Within WC, strontium hafnium selenide [#38] (lattice fixed to that of BaHfSe3) (remark: doubtful: the gap is so narrow that the bands may be crossed or inverted) is found to have a computed band gap Eg of 0.14 eV.